PBEsol predicts that a (100)-oriented tetragonal TbNi2P2 surface (I4/mmm) (3.8 Å film) has a mean nearest-neighbour (NN) spacing of 2.294 Å, a slab thickness between the outermost nuclei of 2.104 Å and a shortest interatomic distance of 2.179 Å.
r²SCAN predicts that a (11-20)-oriented trigonal BaInGe surface (P3m1) (4.6 Å film) has a mean nearest-neighbour (NN) spacing of 2.935 Å, a slab thickness between the outermost nuclei of 3.005 Å and a shortest interatomic distance of 2.641 Å.
HSE06 gives a (001)-oriented tetragonal YAgS2 surface (P-421m) (8.2 Å film) a mean nearest-neighbour (NN) spacing of 2.598 Å, a slab thickness between the outermost nuclei of 6.389 Å and a shortest interatomic distance of 2.580 Å.
r²SCAN predicts that the (100) surface of TiPt7 (I4/mmm) (5.8 Å film) has a mean nearest-neighbour (NN) spacing of 2.699 Å, a slab thickness between the outermost nuclei of 3.861 Å and a shortest interatomic distance of 2.671 Å.